First-principles data

When a Zn_Cu center (site 2 of 2) in TiCu₂Rb₂Te₄ in C222 (1 in 8) is calculated with PBE0 (remark: doubtful), the computed widest gap near the Fermi level is 0.921 eV.
We ran mTASK on the (100) facet of Cu₂Pt₂Y in I4/mmm (7.5 Å film) and found that its density of states within about 0.2 eV of the Fermi level is 0.284 states/eV per atom.
When the (11-20) facet of InAuTi₄C₂ in P-6m2 (7.7 Å film) is calculated with PBEsol, the density of states within about 0.2 eV of the Fermi level is 0.758 states/eV per atom.
We ran r²SCAN on an Ag_Y⁰ center in Ag₅Y in F-43m (24-atom cell, Ag-rich) and found that its formation energy is 1.1 eV.
When Sn₂ZnNiPt₂La₃ in Amm2 is calculated with MACE-MPA-0 (machine-learned potential), the formation energy is -0.9 eV per atom.
When MnSn2SbO8 in Cmmm is calculated with AM05, the density of states within about 0.4 eV of the Fermi level is 0.144 states/eV per atom, the spin polarisation near the Fermi level is 97.74 % and the largest spin moment on one atom is 3.625 μB.
We ran vdW-DF2 on the (010) facet of Hg₃SeTe₂ in Imm2 (6.8 Å film) and found that its ionization potential is 5.3 eV.
When a Teᵢ⁰ center in 2H-niobium ditelluride (24-atom cell) is calculated with vdW-DF-cx, the density of states within about 0.4 eV of the Fermi level is 0.477 states/eV per atom.
When a V_Zn⁰ center in barium zincate in Cmcm (32-atom cell, from the pure elements) is calculated with SevenNet-0+D3(BJ) (machine-learned potential), the formation energy is 3.8 eV.
We ran PBEsol on Au₂Cu₄Co₂Ru in Immm and found that its formation energy is 0.2 eV per atom.
We ran HSE06 on the (11-20) facet of GaZnAg in P3m1 (5.8 Å film) (remark: doubtful) and found that its density of states within about 0.2 eV of the Fermi level is 0.312 states/eV per atom.
When a (001) film of TaPt2 (about 10 Å thick, with Ni for the outermost Pt) is calculated with PBEsol, the work function is 4.6 eV.
When GaAlSSe2 in Cc is calculated with PBEsol, the formation energy is -0.7 eV per atom.
We ran HSE06 on a Li_Mg center (site 1 of 2) in WCoMg₂O₆ in R3 (1 in 8) (remark: doubtful: the run may have ended in a false, metastable or unconverged electronic or spin state) and found that its computed widest gap near the Fermi level is 1.755 eV, its computed gap between filled and empty levels is 1.755 eV, its net spin moment of the cell is 9 μB and its largest spin moment on one atom is 2.699 μB.
When a F_O center (site 3 of 4) in lithium chromate in R-3 (1 in 24) is calculated with PBEsol, the net spin moment of the cell is 1 μB and the largest spin moment on one atom is 0.704 μB.
We ran MS-B86bl on the (010) surface of Ti2TaAl3 in Cmmm (5.9 Å film) and found that its work function is 3.9 eV.
When Mo₂CaO₆ in C2/m is calculated with r²SCAN (remark: doubtful), the mean electron effective mass is 1.20 electron masses.
We ran HSE06 on U4Ir4TlIn in P4/m and found that its density of states within about 0.4 eV of the Fermi level is 0.597 states/eV per atom, its spin polarisation near the Fermi level is 20.61 % and its largest spin moment on one atom is 1.886 μB.
We ran PBEsol on a (010)-cut slab of Ru₂MoNb₃ (about 13 Å thick ({110} on the underlying cubic axes), with Ni for the outermost Ru) and found that its computed band gap is 0.0 eV.
We ran vdW-DF3-opt1 on Pt3Ni2CuAl6 in Cmmm and found that its density of states within about 0.4 eV of the Fermi level is 0.349 states/eV per atom.
When the (010) facet of CuAu₈Ge₂ in C2/m (5.3 Å film) is calculated with r²SCAN, the work function is 4.9 eV.
When the (100) surface of CsGaBr4 in Pnma (18.2 Å film) is calculated with HSE12, the ionization potential is 7.5 eV.
We ran r²SCAN on the (010) facet of Sc₆Te₂Se in C2/m (3.8 Å film) and found that its mean distance to the nearest neighbour is 2.795 Å, its distance between the film's outermost nuclei is 3.030 Å and its shortest distance between two atoms is 2.681 Å.
When Cd₄Mg₂Te₃Se₃ in P1 is calculated with PBEsol, the formation energy is -0.6 eV per atom.
When InGaPSb in P3m1 is calculated with HSE06, the computed widest gap near the Fermi level is 0.646 eV and the computed gap between filled and empty levels is 0.646 eV.
We ran r2SCAN+rVV10 on the (001) facet of CrWV₃ in C2/m (17.5 Å film) and found that its density of states within about 0.2 eV of the Fermi level is 0.959 states/eV per atom.
We ran LDA on ZrSc₅P₆ in C2/m (remark: doubtful) and found that its density of states within about 0.4 eV of the Fermi level is 0.224 states/eV per atom.
We ran PBEsol on PbPd₃Mg₂ in C2/m and found that its elastic Debye temperature is 234.4 K.
We ran r2SCAN+rVV10 on HgScRbF₆ in P312 and found that its computed widest gap near the Fermi level is 3.959 eV and its computed gap between filled and empty levels is 3.959 eV.
We ran HSE06 on a Fe_Mn center in TiMnNa₂S₄ in P2/m (1 in 4) (remark: doubtful) and found that its net spin moment of the cell is 1 μB.
When the (110) facet of PtFeTi₂Sb₂ in I-42d (4.3 Å film) is calculated with HSE06, the computed smallest direct gap is 0.963 eV.
When a nanosheet of GaSF in Pnnm (3 layers) is calculated with r²SCAN, the computed band gap is 4.0 eV.